First-principles data

Compound	Space group	Case	Theory	Remark	Result
HfO2	Pca21	Fe migration by the interstitial mechanism, path: the lowest for long-range travel along one line, charge 0	PBEsol	the supercell may bias an open shell's anisotropy; not checked against measurements	slope of the migration barrier with tensile biaxial strain in the (001) plane -80 meV/%; slope of the migration barrier with tensile strain under uniaxial stress along [100] -56 meV/%
wurtzite AlN	P63mc	Mo migration by the interstitial mechanism, path: the lowest for long-range travel within one plane, charge +2	r2SCAN	the supercell may bias an open shell's anisotropy; not checked against measurements	slope of the migration barrier with tensile biaxial strain in the (001) plane 74 meV/%; slope of the migration barrier with tensile strain under uniaxial stress along [100] (minimum over orientations) -27 meV/%; slope of the migration barrier with tensile strain under uniaxial stress along [100] (maximum over orientations) 57 meV/%
4H-SiC	-	O_i migration, path: the lowest for long-range travel within one plane, charge -2	r2SCAN	unreliable, as a carrier is only weakly bound; not checked against measurements	slope of the migration barrier with tensile biaxial strain in the (001) plane -67 meV/%; slope of the migration barrier with tensile strain under uniaxial stress along [100] (minimum over orientations) -113 meV/%; slope of the migration barrier with tensile strain under uniaxial stress along [100] (maximum over orientations) 48 meV/%